Simulation summary

bare C54-TiSi2(001), N atom (bonded to 2 C and Hf, and to Ti of the surface; one of 2 alike) of intact adsorbed Hf(NMe2)4, coverage 0.64 per nm² by RPBE ΔSCF on r2SCAN+rVV10 geometries (remark: not checked against measurements; the thin slab distorts; the surface is metastable, as it has a lower form) -> vacuum-referenced N 1s binding-energy shift (work function of the adsorbate-free surface added) vs. N bonded to 2 C and Hf in gas-phase tetrakis(dimethylamino)hafnium -0.93 eV
hexagonal GaN, F(i)–B(Ga) complex, charge -1, atom: N with 1 B at 1.63 Å and 3 Ga at 1.93 to 2.01 Å, 1.6 Å from the defect by PBEsol ΔSCF on r2SCAN geometries (remark: such values missed their lab check) -> N 1s core-level binding energy shift from the defect-free crystal -0.15 eV
cubic BN, B(i), charge +3, atom: N with 5 B at 1.52 to 1.72 Å, 1.5 Å from the defect by r2SCAN ΔSCF (remark: such values missed their lab check) -> N 1s core-level binding energy shift from the defect-free crystal 3.19 eV, initial-state term of ΔEB(N 1s) (defective minus perfect crystal) 3.47 eV, final-state term of the N 1s CLS (referenced to the defect-free bulk) -0.28 eV
(0001) surface of β-Si3N4 with NH2 and NH coverages of 6.0 and 6.0 nm⁻², N atom (in F5H5HfN3W; bonded to W and Hf; accepting an H bond from N) of the adsorbed product of the step Hf-N-H* + WF6 → Hf-N-WF5* + HF (earlier: HfCl4 binds at N-H and loses Cl as HCl, then NH3 replaces the grafted group's Cl with NH2, releasing HCl (three times)), 0.67 nm⁻² coverage by HSE06 ΔSCF on r2SCAN+rVV10 geometries (remark: not checked against measurements; the product may have lower forms) -> XPS chemical shift of N 1s vs. N bonded to 3 H in NH3(g) -4.85 eV
bare (0001)-oriented ruthenium surface, N atom (bonded to H and 2 Si) of intact adsorbed SiMe3(NHSiMe3), 0.99 nm⁻² coverage by RPBE ΔSCF on r2SCAN+rVV10 geometries (remark: not checked against measurements; at best metastable, as a reacted form is lower) -> core-level N 1s binding-energy shift (relative to N bonded to H and 2 Si in gaseous SiMe3(NHSiMe3), after adding the adsorbate-free surface's work function) -0.75 eV
OH-terminated amorphous InGaZnO4 (6.9 OH nm⁻²), N atom (in C6H17N2OZr; bonded to 2 C and Zr) of the adsorbed product of the step O-Zr(NEtMe)3* + H2O → O-Zr(NEtMe)2(OH)* + HNEtMe (earlier: Zr(NEtMe)4 binds at O-H and loses NEtMe as HNEtMe), 0.86 nm⁻² coverage by PBEsol ΔSCF on r2SCAN+rVV10 geometries (remark: not checked against measurements; one small patch, and a learned potential made the glass; the surface is metastable, as it has a lower form; the product may have lower forms) -> ΔBE(N 1s) vs. N bonded to 2 C and Zr in Zr(NEtMe)4(g) -0.11 eV
sinoite (Si2N2O), V(Si)–O(N) complex, charge -1, atom: N with 1 N at 1.57 Å and 2 Si at 1.74 to 1.80 Å, 1.2 Å from the defect by PBEsol ΔSCF on r2SCAN geometries (remark: such values missed their lab check) -> N 1s core-level binding energy shift from the defect-free crystal 0.06 eV
SiO2/GaN structure with polar interfaces, N atom (bonded to 3 Ga at 1.84 Å; 0.0 Å from the defect's centre; 1.0 Å into the GaN from the interface at the N face (000-1) of GaN) at an N dangling bond (backed by three Ga) (charge -1; 1.0 Å into the GaN from the interface at the N face (000-1) of GaN) in a stack by HSE06 ΔSCF (remark: atoms' shifts narrowly missed their lab check; one small model of the interface) -> change in the same atom's N 1s binding energy on introducing the defect -2.69 eV
pristine monoclinic HfO2(-111), N atom (in C4H10N; bonded to H and C, and to Hf of the surface) of reacted SiH2(NHtBu)2 (split into C4H12NSi (on Hf and O) and C4H10N (on Hf)), 0.76 nm⁻² coverage by r2SCAN ΔSCF on r2SCAN+rVV10 geometries (remark: not checked against measurements; other products may be lower) -> core-level N 1s binding-energy shift (relative to N bonded to H, C and Si in gaseous SiH2(NHtBu)2) -1.41 eV, initial-state part of the N 1s shift (relative to N bonded to H, C and Si in gaseous SiH2(NHtBu)2) 0.30 eV, final-state (screening) part of the N 1s shift (relative to N bonded to H, C and Si in gaseous SiH2(NHtBu)2) -1.71 eV
Si(100)-(2×1), with one OH and one H on each dimer, and every OH on the same side of the row, N atom (in C5H9N2, which has no bond to the surface; bonded to 3 C; one of 2 alike) of reacted 1,3-dimethylimidazol-2-ylidene (turned into C5H9N2 (with H from the slab, with no bond to the surface)), coverage 0.85 per nm² by r2SCAN ΔSCF on r2SCAN+rVV10 geometries (remark: not checked against measurements; other products may be lower; less sure, as electrons probably drifted into a level that the hole pulls down) -> core-level N 1s binding-energy shift (relative to N bonded to 3 C in gaseous IMe) 1.01 eV, final-state (screening) part of the N 1s shift (relative to N bonded to 3 C in gaseous IMe) -1.29 eV
Si3N4-on-silicon system with (001) substrate orientation, N atom (bonded to 1 H at 1.02 Å and 3 Si at 1.79 to 1.88 Å; bonded to the added H; 2.0 Å into the amorphous Si3N4 from the interface) at interstitial H (charge +1; 1.5 Å into the amorphous Si3N4 from the interface) in a stack by r2SCAN ΔSCF on HSE06 geometries (remark: atoms' shifts narrowly missed their lab check; one small model of the interface) -> N 1s binding energy shift relative to the average inside the defect-free amorphous Si3N4 2.30 eV
bare (110)-oriented tungsten surface, N atom (in C6H18N3Ti; bonded to 2 C and Ti) of the adsorbed product of the step Ti(NMe2)4 → Ti(NMe2)3* + NMe2*, 0.88 nm⁻² coverage by RPBE ΔSCF on r2SCAN+rVV10 geometries (remark: not checked against measurements; the product may have lower forms) -> XPS chemical shift of N 1s relative to nitrogen bonded to 2 C and Ti in gaseous tetrakis(dimethylamido)titanium, corrected by adding the adsorbate-free substrate's work function -0.32 eV
α-cristobalite SiO2(101) surface with 4.9 single silanol groups per nm², N atom (in a molecule with no bond to the surface; bonded to 2 C and Si; accepting an H bond from O) of intact adsorbed SiMe3(NMe2), 0.61 nm⁻² coverage by r2SCAN ΔSCF on r2SCAN+rVV10 geometries (remark: not checked against measurements) -> XPS chemical shift of N 1s with respect to N bonded to 2 C and one Si in gaseous (dimethylamino)trimethylsilane 0.63 eV, initial-state contribution to ΔEB(N 1s), referenced to the N site with one Si and 2 C neighbors in (CH3)3SiN(CH3)2(g) 1.37 eV, electronic relaxation component of the N 1s core-electron binding energy (CEBE) shift from N coordinated by 2 C and one Si in gas-phase N,N-dimethyltrimethylsilylamine -0.74 eV
Si4O5N2-on-silicon system with (001) substrate orientation, N atom (bonded to 3 Si at 1.74 to 1.79 Å; 2.6 Å from the defect's centre; 0.3 Å into the amorphous Si4O5N2 from the interface) at an O vacancy (charge 0; 2.7 Å into the amorphous Si4O5N2 from the interface) in a stack by HSE06 ΔSCF (remark: atoms' shifts narrowly missed their lab check; one small model of the interface) -> change in the same atom's N 1s binding energy on introducing the defect 0.05 eV
hydroxylated bixbyite Y2O3(111) substrate with 3.1 × 10¹⁴ bridging OH groups/cm², N atom (in C6H6N; bonded to H and C, and to Y of the surface) of the adsorbed product of the step OH* + aniline → NHPh* + H2O, 0.52 nm⁻² coverage by r2SCAN ΔSCF on r2SCAN+rVV10 geometries (remark: not checked against measurements; the product may have lower forms) -> ΔEB(N 1s) relative to N bound to 2 H and C in aniline vapor -3.80 eV, initial-state part of the N 1s shift (relative to N bonded to 2 H and C in gaseous aniline) -1.70 eV, final-state (screening) part of the N 1s shift (relative to N bonded to 2 H and C in gaseous aniline) -2.10 eV
diamond-cubic Ge (Fd-3m), N(Ge)–C(Ge) complex, at the measured lattice, charge -1, atom: N with 3 Ge at 1.94 Å, part of the defect by HSE06 ΔSCF on r2SCAN geometries (remark: such values missed their lab check; one k-point can split like atoms by about 0.3 eV) -> N 1s XPS chemical shift vs. N on the Ge site (q = -1) 0.24 eV
OH/H2O-terminated AlN(0001) (3:1, one adsorbate on each top Al atom), surface N atom (bonded to 4 Al; 2.4 Å below the surface's top heavy atom; one of 12 alike) by HSE06 ΔSCF on r2SCAN+rVV10 geometries (remark: its lab check passed, but had no case like this; the slab has an unscreened polarization field; the surface is metastable, as it has a lower form; the slab's own field lowers the top's lines by roughly 0.55 eV against the substrate's) -> XPS chemical shift of N 1s from the substrate component -0.16 eV
HfO2 on (0001)-oriented GaN, N atom (bonded to 4 Ga at 1.92 to 1.96 Å; 1.6 Å into the GaN from the interface at the Ga face (0001) of GaN) in a stack by HSE06 ΔSCF (remark: atoms' shifts narrowly missed their lab check; one small model of the interface) -> nitrogen 1s binding energy minus its average over the interior of the GaN 0.09 eV
4H-SiC, O(i)–N(C) complex, 4H polytype, charge -1, on the C site with 4 Si at 1.89 Å, atom: N with 4 Si at 1.76 to 2.07 Å and 1 O at 2.23 Å, part of the defect by r2SCAN ΔSCF (remark: such values missed their lab check) -> N 1s XPS chemical shift vs. N on the C site (q = +1) -2.01 eV, initial-state N 1s binding-energy shift with respect to the N_C defect with charge +1 -2.03 eV, final-state component of the N 1s CLS (vs. N_C with q = +1) 0.02 eV
bare (110)-oriented molybdenum surface, N atom (bonded to C and N, and to 2 Mo of the surface) of intact adsorbed benzotriazole, 0.89 nm⁻² coverage by RPBE ΔSCF on r2SCAN+rVV10 geometries (remark: not checked against measurements) -> core-level N 1s binding-energy shift (relative to N bonded to N and C in gaseous benzotriazole, after adding the adsorbate-free surface's work function) -1.18 eV
nitrided SiO2 layer on (11-20)-oriented 4H-SiC, N atom (bonded to 3 Si at 1.73 to 1.88 Å; 1.9 Å from the defect's centre; 0.9 Å into the 4H-SiC from the interface) at a Si dangling bond (backed by two C and one N) (charge -1; 0.4 Å into the 4H-SiC from the interface) in a stack by PBEsol ΔSCF on HSE06 geometries (remark: atoms' shifts narrowly missed their lab check; one small model of the interface) -> change in the same atom's N 1s binding energy on introducing the defect -1.12 eV, N 1s binding-energy shift excluding final-state screening, vs. the same atom with no defect -0.98 eV, final-state (screening) contribution to the N 1s binding energy shift relative to the same atom in the defect-free structure -0.14 eV
bare (111)-oriented copper surface, N atom (in C6H6N; bonded to H and C, and to 2 Cu of the surface) of the adsorbed product of the step aniline → NHPh* + H* (aniline dissociates at a bond to H), 1.14 nm⁻² coverage by r2SCAN ΔSCF on r2SCAN+rVV10 geometries (remark: not checked against measurements; the product may have lower forms) -> core-level N 1s binding-energy shift (relative to N bonded to 2 H and C in gaseous aniline, after adding the adsorbate-free surface's work function) -2.58 eV, initial-state part of the N 1s shift (relative to N bonded to 2 H and C in gaseous aniline, after adding the adsorbate-free surface's work function) 0.88 eV, final-state (screening) part of the N 1s shift (relative to N bonded to 2 H and C in gaseous aniline, after adding the adsorbate-free surface's work function) -3.46 eV
bare (111)-oriented aluminum surface, N atom (in C6H18HfN3; bonded to 2 C and Hf, and to Al of the surface) of the adsorbed product of the step Hf(NMe2)4 → Hf(NMe2)3* + NMe2*, 0.91 nm⁻² coverage by r2SCAN ΔSCF on r2SCAN+rVV10 geometries (remark: not checked against measurements; the product may have lower forms) -> vacuum-referenced N 1s binding-energy shift (work function of the adsorbate-free surface added) vs. N bonded to 2 C and Hf in gas-phase tetrakis(dimethylamino)hafnium 0.15 eV, ΔBE_initial(N 1s) vs. N bonded to 2 C and Hf in Hf(NMe2)4(g), with Φ of the adsorbate-free surface added 2.12 eV, final-state (screening) part of the N 1s shift (relative to N bonded to 2 C and Hf in gaseous Hf(NMe2)4, after adding the adsorbate-free surface's work function) -1.97 eV
clean TiN(100), N atom (in C9H17HfN2; bonded to 2 C and Hf, and to Ti of the surface; one of 2 alike) of the adsorbed product of the step HfCp(NMe2)3 → Hf(C5H5)(NMe2)2* + NMe2*, 0.86 nm⁻² coverage by PBEsol ΔSCF on r2SCAN+rVV10 geometries (remark: not checked against measurements; the program warned about the relaxation's electronic state; the product may have lower forms; the hole is probably overscreened in this small cell) -> shift in nitrogen 1s binding energy from that of nitrogen bonded to 2 C and Hf in cyclopentadienyltris(dimethylamido)hafnium vapour, on adding the work function of the surface without the adsorbate -1.00 eV